DFT results

Crystal  Symmetry  Case  Method  Remark  Result
antiparallel CdI₂-type bilayer of CaBr₂ shearing from AbC AcB into AbC BaC stacking  -  stacking listed bottom to top, anions in uppercase  DFT (LDA)  not checked against measurements  2D elastic constant C11 of one layer 23.2 N/m; 2D elastic constant C12 of one layer 4.5 N/m
O-deficient site (V_O) with 2 H added, close to the a-La₂O₃/a-HfO₂ interface  -  distance from interface 1 into the amorphous HfO₂: 0.5 Å  DFT-HSE06  one site in one model; a lower structure may be missing; includes a wider rearrangement of the stack; not checked against measurements  binding energy (positive if bound) relative to 2 free H atoms (charge +2 before and after) 5.54 eV; binding energy (positive if bound) relative to 2 free H atoms (Fermi level at mid-gap of amorphous La2O3) 5.54 eV
tetragonal (P42/nmc) Hf0.5Zr0.5O2 with Al on 6.25% of the cation sites and H on 3.12% of the anion sites  -  stress-free, one quasi-random Hf15Zr15Al2O62H2 cell  DFT-r2SCAN  the same calculation in r2SCAN+rVV10 missed its lab check; the tetragonal cell is distorted, and is tetragonal only on average; the cell is held, and may deform if free; linear only in small fields; functionals disagree widely  mean static permittivity (at fixed strain) 29.7; lowest principal static permittivity (at fixed strain) 17.8; middle principal static permittivity (at fixed strain) 26.4; highest principal static permittivity (at fixed strain) 44.8
reaction Co(Me-amd)2* → Co(CH3NC(CH2)NCH3)(Me-amd)* + H* on Si-terminated CoSi2(111) precovered with 16.1 Si per nm²  -  1.49 nm² cell, Me-amd: N,N'-dimethylacetamidinate  r2SCAN+rVV10//rev-vdW-DF2  the same calculation in rev-vdW-DF2 missed its lab check on clean surfaces' barriers; may be bound too weakly, as this method favours another spin  activation barrier from the adsorbed reactant 1.44 eV; energy of the transition state relative to the gas-phase reactant -2.60 eV
amorphous Ga-Zn-O with Ga:Zn = 1:5  -  Zn atom (bonded to 4 O at 1.97 to 2.02 Å), quenched sample no. 7, free of defects  HSE06 on r2SCAN geometries  such values missed their lab check; a learned potential made the glass  quadrupole coupling C_Q of ⁶⁷Zn 19.4 MHz
anatase TiO₂  -  Cu on the Ti site (Cu_Ti), spin magnetic moments of 3 and 2 μB in charge states 0 and -1, respectively  HISS  the same atoms are lower as another defect; a real capture probably passes through an excited state; the host also self-traps holes; such barriers missed their lab check, and real ones can be far lower  classical capture barrier from the configuration-coordinate curves (hole capture at charge -1) 0.00 eV; Marcus capture barrier (hole capture at charge -1) 0.00 eV
supported Ir6 cluster on SiO₂(101) in the α-cristobalite phase (NH₂ density 4.9 nm⁻²)  -  most stable structure located, not reacted with the substrate  rev-vdW-DF2  the same calculation in r2SCAN+rVV10 missed its lab check; may include a change of the surface itself; includes a change of depth between the clusters; rests on an intact structure that is metastable against reacting with the surface; the program warned about an electronic state; the surface is metastable, as it has a lower form  energy to split into adsorbed clusters of 4 and 2 atoms 3.62 eV
reaction Rh(Cp)* → Rh(cyclo[CCHCHCHCH])* + H* on Al/Rh-terminated RhAl(110) precovered with 3.0 Cl per nm²  -  1.01 nm² of surface per periodic cell  rev-vdW-DF2  -  C-H distance in the transition state (breaking bond) 1.65 Å; magnitude of the transition state's imaginary frequency (rigid slab) 756 cm-1; net Bader charge on the adsorbate in the transition state -0.84 e; zero-point correction to the forward barrier -0.18 eV
the reaction TaCp2(NH)* → TaCp2N* + H* on N-terminated ε-TaN(10-11)  -  -  optB88-vdW//rev-vdW-DF2  the same calculation in rev-vdW-DF2 missed its lab check  activation barrier from the adsorbed reactant 1.46 eV
bare TiN(100)  -  Ge atom (bonded to 4 Cl) of intact adsorbed GeCl4, coverage 0.86 per nm²  RPBE ΔSCF on r2SCAN+rVV10 geometries  not checked against measurements; partly dissociated, with a bond stretched by over 18%; a 3p hole stands in for the 3d one  core-level Ge 3d5/2 binding-energy shift (relative to Ge bonded to 4 Cl in gaseous GeCl4, after adding the adsorbate-free surface's work function) -5.82 eV
a C vacancy near the interface of SiO2 on the polar faces of 4H-SiC (model 3)  -  6.4 Å into the 4H-SiC from interface 1, the Si face, (0001), of 4H-SiC against SiO2, at a site bonded to 4 Si, Fermi level at the VBM of 4H-SiC, against graphite  DFT-HSE06  one site in one model; not checked against measurements  formation energy (charge +2) 1.57 eV; formation energy (charge +1) 3.09 eV; formation energy (charge 0) 4.69 eV; formation energy (charge -1) 7.41 eV; formation energy (charge -2) 10.24 eV
uncovered Cu(111) surface  -  reaction Et* + H* → C2H6 (ligand's removal by adsorbed hydrogen; following C2H6 → Et* + H*), cell cross-section 0.88 nm² parallel to the surface  transition-state theory on r2SCAN+rVV10  not checked against measurements  log10 of the rate constant of crossing the barrier in s⁻¹ (100 °C) 3.2; log10 of the rate constant of crossing the barrier in s⁻¹ (200 °C) 5.3; log10 of the rate constant of crossing the barrier in s⁻¹ (300 °C) 6.7; log10 of the rate constant of crossing the barrier in s⁻¹ (400 °C) 7.6
first transition state in the aqueous cleavage of the Si-Si bond of SiH-Si at a corner of a ten-atom cage cut from silicon and capped with H, as on a (111) face (a cluster model of silicon) by OH⁻  -  3 further explicit waters, etchant at 1 mol/L, associative path; at this point: Si-O forms  ωB97M-V/SMD//B3LYP-D4  -  Si-Si Wiberg bond order (bond to the leaving group) 0.99; intrinsic atomic orbital charge on the central Si 0.16 e; intrinsic atomic orbital charge on the leaving Si 0.24 e; Si-O Wiberg bond order (forming bond) 0.11
clean (010) face of orthorhombic NiSi (Pnma, shortest axis b)  -  Ga atom (bonded to 3 Cl, and to Si of the surface) of intact adsorbed GaCl3, adsorbed at a surface density of 0.89 × 10¹⁴ per cm²  PBEsol ΔSCF on r2SCAN+rVV10 geometries  its lab check passed, but had no case like this; the thin slab distorts; the surface is metastable, as it has a lower form; partly dissociated, with a bond stretched by over 18%; its calibration, in a metal, may not carry over; at best metastable, as a reacted form is lower  core-level Ga 2p3/2 binding energy (from the Fermi level, calibrated to one measured line) 1117.31 eV
Mg on Hf's site in a stack of amorphous HfO2 between Ru(0001) electrodes  -  2.9 Å from the electrode's outer plane at interface 1, at a site bonded to 5 O + 3 Ru, 10.5×10¹³ per cm²  LAK  one site in one model; includes a wider rearrangement of the stack; another form of the defect shifts it differently; only its sign was checked against measurements  shift of the electron barrier (positive if the effective work function rises) 0.55 eV
aqueous cleavage of the Si-O bond of Si(OH)3-OB(OH)3⁻ (a cluster model of borosilicate glass) by water (helped by NH3)  -  explicit solvation by 3 further H2O, 1 mol dm⁻³ etchant, by an associative mechanism  ωB97M-V/SMD//B3LYP-D4  this method missed its lab check  gas-phase electronic part of the Gibbs energy barrier at 25 °C -28.2 kJ/mol; continuum solvation part of the Gibbs energy barrier at 25 °C 18.9 kJ/mol; zero-point part of the Gibbs energy barrier at 25 °C 12.3 kJ/mol; thermal enthalpy part of the Gibbs energy barrier at 25 °C -6.5 kJ/mol; entropic (-TΔS) part of the Gibbs energy barrier at 25 °C 68.1 kJ/mol
amorphous In-Ga-Zn oxide (In:Ga:Zn = 3:1:2)  -  H atom (neighbours Zn at 1.85 Å (which has 3 O), Zn at 1.88 Å (3 O), In at 2.04 Å (5 O); nearest O at 2.93 and 2.98 Å) at an O vacancy holding one H (charge +1; as H on metal; the missing O was bonded to 1 In and 2 Zn; nearest metals Zn at 1.9 Å, Zn at 2.0 Å, In at 2.1 Å, In at 3.3 Å and Ga at 3.4 Å)  LAK on r2SCAN geometries  such values missed their lab check, which had only other elements; a learned potential made the glass  quadrupole coupling C_Q of ²H -0.031 MHz; field-gradient asymmetry η 0.53
tetragonal perovskite PbTiO₃  -  Ce on the Ti site (Ce_Ti)  r2SCAN with HSE06 band edges  a charge may not be stable; a further charge may be stable; not checked against measurements  highest stable charge 2 e
4H-SiC  #186  pair made of a Si-on-C antisite and O at an interstitial site (Si_C–Oᵢ), most stable geometry for each charge state  DFT-HSE06  not checked against measurements  relaxation volume (charge +2, Fermi level at the valence band top) 16.8 Å³; relaxation volume (charge +2, Fermi level at the conduction band bottom) 17.5 Å³; slope of the formation energy with tensile biaxial strain in the (001) plane (charge +2, Fermi level at the valence band top) -394 meV/%; slope of the formation energy with tensile strain under uniaxial stress along [100] (charge +2, Fermi level at the valence band top, minimum over orientations) -270 meV/%; slope of the formation energy with tensile strain under uniaxial stress along [100] (charge +2, Fermi level at the valence band top, maximum over orientations) 46 meV/%
sapphire (Al₂O₃)  -  pair made of N on the O site and Cu at an interstitial site (N_O–Cuᵢ), charge -1, spin 1/2, about C1 symmetry, nucleus: O with 4 Al at 1.81 to 2.08 Å and 1 Cu at 2.29 Å, 2.08 Å from the atom with the most spin  DD-PBE0 on HSE06 geometries  this charge is never the stable one  isotropic ¹⁷O hyperfine coupling a -151 MHz; axial ¹⁷O hyperfine coupling b (A∥ = a + 2b) -13.9 MHz; quadrupole coupling eQVzz/h of ¹⁷O 2.57 MHz; net spin on the atom (in its Voronoi cell) 0.096 electrons
K substituted at the W position in non-crystalline Ni₅₅W₄₅  -  avg. over sites  DFT-r2SCAN  a learned potential made the glass  Bader charge of K 0.53 e; Bader volume of K 13.3 Å³; magnetic moment of K 0 μB; distance from K to its nearest atom 2.68 Å
amorphous multicomponent oxide with In, Ga and Zn cations in a mole ratio of 1:3:2  -  H atom (of a hydroxyl; nearest O at 0.997 and 1.67 Å; its O has Ga at 1.91 Å (which has 4 O), Ga at 1.94 Å (5 O)) at interstitial H (charge +1; as a hydroxyl; nearest metals Ga at 2.4 Å, Ga at 2.5 Å, Ga at 2.5 Å, Zn at 2.6 Å and In at 3.1 Å)  HSE06 on r2SCAN geometries  such values missed their lab check, which had only other elements; a learned potential made the glass  quadrupole coupling C_Q of ²H 0.197 MHz; field-gradient asymmetry η 0.07
reaction (Cp)* → cyclo[CCHCHCHCH]* + H* on Co/Si-terminated CoSi(100) precovered with 15.4 Si per nm²  -  1.17 nm² of surface per periodic cell  optB88-vdW//rev-vdW-DF2  not checked against measurements; the surface itself rearranges; the layer rearranges into a higher form than its reference, and a lower one may exist  reaction energy (each species adsorbed separately) 0.22 eV
H-passivated diamond(110)  -  neutral S atom on C's site, cell cross-section 1.07 nm² parallel to the surface  RPBE//r2SCAN+rVV10  r2SCAN+rVV10 missed its lab check; a carrier lies partly on the slab's underside; its electronic state is in doubt; the reference's carrier lies at the surface, so it depends on that one's depth  segregation energy from the fifth atomic layer to the top atomic layer (negative if favourable) -5.89 eV; segregation energy from the fifth atomic layer to the third atomic layer (negative if favourable) -0.66 eV; segregation energy from the fifth atomic layer to the fourth atomic layer (negative if favourable) -0.13 eV